Task: estimate the r2SCAN with the coupling to phonons result for tetragonal V5MoGe2 (P-4m2) (spin-orbit: if heavy).
Answer: Sommerfeld coefficient γ (r2SCAN, SOC-corrected where applicable) 48.47 mJ/(mol K²)

Q: What does r2SCAN with the coupling to phonons give for orthorhombic scandium nickel borocarbide (ScNi2B2C) (Cmcm)?
A: The Sommerfeld coefficient γ (r2SCAN, SOC-corrected where applicable) is 3.35 mJ/(mol K²).

Q: What does r2SCAN with the coupling to phonons give for cubic Sc3ZrC3O (Pm-3m) (spin-orbit: if heavy)?
A: The Sommerfeld coefficient γ (r2SCAN, SOC-corrected where applicable) is 6.85 mJ/(mol K²).

Task: estimate the r2SCAN with the coupling to phonons result for orthorhombic RhGa3 (Cmcm) (spin-orbit: if heavy).
Answer: Sommerfeld coefficient γ (r2SCAN, SOC-corrected where applicable) 4.55 mJ/(mol K²)

Q: What does r2SCAN with the coupling to phonons give for rhombohedral CoNi2CuSi4 (R-3m) (spin-orbit: if heavy)?
A: The Sommerfeld coefficient γ (r2SCAN, SOC-corrected where applicable) is 6.78 mJ/(mol K²).

Task: estimate the r2SCAN with the coupling to phonons result for tetragonal ZrNb2O (P4/nmm) (spin-orbit: if heavy).
Answer: Sommerfeld coefficient γ (r2SCAN, SOC-corrected where applicable) 20.79 mJ/(mol K²)

Q: What does r2SCAN with the coupling to phonons give for ZrTi2O (Cmmm) (spin-orbit: if heavy)?
A: The Sommerfeld coefficient γ (r2SCAN, SOC-corrected where applicable) is 6.90 mJ/(mol K²).

Task: estimate the r2SCAN with the coupling to phonons result for tetragonal Nb4CoGe (P4/mcc) (spin-orbit: if heavy).
Answer: Sommerfeld coefficient γ (r2SCAN, SOC-corrected where applicable) 18.75 mJ/(mol K²)

Q: What does Eliashberg theory (on r2SCAN's linear response, with PBEsol's spin-orbit correction) give for orthorhombic Ni3Sb?
A: The Sommerfeld coefficient γ (r2SCAN, SOC-corrected where applicable) is 8.28 mJ/(mol K²), the Tc (anisotropic Eliashberg, r2SCAN, any SOC correction included) is 0.0 K, the electron-phonon mass enhancement parameter λ at the r2SCAN level, after any spin-orbit coupling correction is 0.23, the isotropic Eliashberg Tc (r2SCAN, SOC-corrected where applicable) is 0.0 K, the λep⟨(ħω)²⟩ is 78 meV² and the Allen-Dynes logarithmic average frequency ωln (r2SCAN, any SOC correction included) is 16.3 meV.

Q: What does r2SCAN with the coupling to phonons give for rhombohedral Ga2Al3 (R-3m) (spin-orbit: if heavy)?
A: The Sommerfeld coefficient γ (r2SCAN, SOC-corrected where applicable) is 6.79 mJ/(mol K²).

Task: estimate the r2SCAN with the coupling to phonons result for tetragonal Pd4Cu2AgH3 (I4mm) (spin-orbit: if heavy).
Answer: Sommerfeld coefficient γ (r2SCAN, SOC-corrected where applicable) 6.91 mJ/(mol K²)

Task: estimate the r2SCAN with the coupling to phonons result for hexagonal Y2Sc2Zr2BeB11 (P-6m2) (spin-orbit: if heavy).
Answer: Sommerfeld coefficient γ (r2SCAN, SOC-corrected where applicable) 16.35 mJ/(mol K²)

Q: What does r2SCAN with the coupling to phonons give for Zr3Nb2Zn (P4mm) (spin-orbit: if heavy)?
A: The Sommerfeld coefficient γ (r2SCAN, SOC-corrected where applicable) is 26.08 mJ/(mol K²).

Task: estimate the r2SCAN with the coupling to phonons result for rhombohedral ScZr2 (R-3m) (spin-orbit: if heavy).
Answer: Sommerfeld coefficient γ (r2SCAN, SOC-corrected where applicable) 16.38 mJ/(mol K²)

Task: estimate the r2SCAN with the coupling to phonons result for hexagonal Mo4BP3 (P63/mmc) (spin-orbit: if heavy).
Answer: Sommerfeld coefficient γ (r2SCAN, SOC-corrected where applicable) 12.02 mJ/(mol K²)

Q: What does r2SCAN with the coupling to phonons give for orthorhombic Fe4RuSi5 (Pmma) (spin-orbit: if heavy)?
A: The Sommerfeld coefficient γ (r2SCAN, SOC-corrected where applicable) is 1.90 mJ/(mol K²).